{"formula": "short-circuited RuO2(100)/Hf0.5Zr0.5O2(001)/RuO2(100) capacitor with a polar Pca2_1 film and O-terminated electrodes", "case": "8 cation planes thick, ordered alloy, rutile RuO2 strained to fit the film, abrupt single-domain model, polarization counted from cubic fluorite, polarized from bottom to top, with one O moved from the film's outermost layer into the electrode at the bottom interface, one per 79 Å², neutral cell, planes counted from the interface that the polarization points away from", "xc": "r2SCAN+rVV10", "remark": "not checked against measurements; the film became distorted at an interface", "Bader charge averaged over the cations in cation plane 1 [e]": 2.65, "Bader charge averaged over the cations in cation plane 2 [e]": 2.67, "Bader charge averaged over the cations in cation plane 3 [e]": 2.67, "Bader charge averaged over the cations in cation plane 4 [e]": 2.67, "Bader charge averaged over the cations in cation plane 5 [e]": 2.67, "Bader charge averaged over the cations in cation plane 6 [e]": 2.67}
{"formula": "TaN", "sg": "P-6m2, no. 187", "case": "free-standing (0001) nanofilm (thickness 1.88 nm), thickness 13 atomic layers, two Ta-terminated surfaces, T = 300 K, I ∥ [11-20]", "xc": "RPBE on rescaled r2SCAN geometries", "remark": "not checked against measurements; functionals differ widely on its moments", "Sharvin conductance per unit width with E_F shifted by -0.2 eV [G₀/nm]": 11.4, "Sharvin conductance per unit width with E_F shifted by -0.1 eV [G₀/nm]": 10.7, "Sharvin conductance per unit width with E_F shifted by +0.1 eV [G₀/nm]": 7.24, "Sharvin conductance per unit width with E_F shifted by +0.2 eV [G₀/nm]": 5.65}
{"formula": "Si(111) with a monolayer of hydrogen (one H bound to each top Si)", "case": "reaction Si-H* + AlCl3 → Si-AlCl2* + HCl (ligand exchange on a hydrogen-ended surface), computational cell spanning 1.15 nm^2", "xc": "HSE06-D3(BJ)//r2SCAN+rVV10 with a CCSD(T) cluster correction", "remark": "not checked against measurements", "E_ads before reaction (negative = bound) [eV]": -0.70, "E_rxn (non-interacting reactants to non-interacting products) [eV]": 0.87, "reaction energy ΔE_r before product desorption, referenced to the separated reactants [eV]": 0.43, "desorption energy E_des of the gaseous product [eV]": 0.44}
{"formula": "gaseous MgCl(NMe2)⁺", "case": "doublet, cation of: chloro(dimethylamido)magnesium", "xc": "ωB97X-D3(BJ)", "Hirshfeld atomic charge of Mg [e]": 0.86, "Hirshfeld atomic charge of Cl [e]": -0.29, "net charge on the dimethylamino ligand from Hirshfeld population analysis [e]": 0.42, "Hirshfeld spin population on the Mg atom": 0.03, "Hirshfeld spin population on the Cl atom": 0.00, "Hirshfeld spin pop. on NMe2": 0.97}
{"formula": "manganese substituting for copper at the (211) twin boundary in θ-CuAl2", "case": "Γ = 1/0.74 atoms/nm²", "xc": "r2SCAN", "remark": "not checked against measurements", "effect of solute on work of separation, per solute atom, Rice-Wang (positive = cohesion-enhancing, negative = embrittling), ground-state solute site on either fracture surface [eV]": 0.02, "ΔW_sep (solute at its lowest-energy fracture-surface site) [J/m^2]": 0.00, "fracture-surface segregation energy, lowest over the sites of both surfaces, relative to substitutional solute in bulk CuAl2 (negative = attractive) [eV]": -0.22}
{"formula": "α-AlF3(11-20)", "case": "reaction Al(hfac)2* + F* + Hhfac(g) → Al(hfac)3* + HF(g) at a top Al atom (originally bonded to 5 F), 1.39 nm² cell", "xc": "ωB97M-V//r2SCAN+rVV10", "remark": "not checked against measurements; a state may be metastable", "reaction energy of the ligand's uptake [eV]": 0.97}
{"formula": "a single Ga adatom on bare GaN(10-10)", "xc": "transition-state theory on PBEsol with r2SCAN+rVV10's prefactor", "remark": "the same calculation in r2SCAN+rVV10 missed its lab check on barriers; the prefactor is assumed, and may be tenfold off", "k_hop per path along the easiest direction (T = 25 °C) [s⁻¹]": 3.1e+07, "k_hop per path along the easiest direction (T = 100 °C) [s⁻¹]": 3.3e+08, "k_hop per path along the easiest direction (T = 250 °C) [s⁻¹]": 4.8e+09, "k_hop per path along the easiest direction (T = 400 °C) [s⁻¹]": 2.1e+10}
{"formula": "first transition state in the aqueous cleavage of the Si-O bond of Si(OH)3-OCH3 (a cluster model of deposited SiO2) by HF with H3O⁺", "case": "3 further explicit waters, etchant at 1 mol/L, its parts already together, associative path; at this point: Si-F forms and 3 H transfers", "xc": "ωB97M-V/SMD//B3LYP-D4", "WBI of the Si–O bond to the leaving group": 0.60, "IAO charge on the central Si atom [e]": 1.91, "IAO-derived partial atomic charge on the O being displaced [e]": -0.71, "Wiberg index of the developing Si···F bond": 0.19}
{"formula": "O vacancy holding two H in amorphous In-Ga oxide (In:Ga = 1:5)", "case": "average over sites, Fermi energy at the conduction band bottom, with respect to ½O2 and ½H2", "xc": "DD-PBE0", "remark": "a learned potential made the glass; not checked against measurements", "E_form, charge state +2 [eV]": 5.06, "E_form, charge state 0 [eV]": 4.12}
{"formula": "gas-phase reaction Ni(CO)3(CNMe) → Ni(CO)2(CNMe) + CO", "case": "CNMe: methyl isocyanide", "xc": "CCSD(T)//PBE0-D3(BJ)", "DH_298 (bond dissociation enthalpy) [kJ mol⁻¹]": 125.4}
{"formula": "gaseous WCl5(SMe2)⁻", "case": "triplet, anion of: pentachloro(dimethyl sulfide)tungsten", "xc": "B2GP-PLYP-D3(BJ)//ωB97X-D3(BJ)", "remark": "the singlet is spin-contaminated, so the true gap is probably about twice this", "singlet energy relative to the triplet (without ZPE) [eV]": 0.31}
{"formula": "CuAu-I Ga0.5Al0.5As", "case": "Ge substitutional on Ga (Ge_Ga), ordered alloy", "xc": "r2SCAN", "Bader charge on Ge for defect charge state q = +1 [e]": 0.56}